Calculations on YCr$_{3}$(BO$_{3}$)$_{3}$ [R32, No. 155] with GGA-PBE yield a volume per atom of 12.3 Å^3/atom.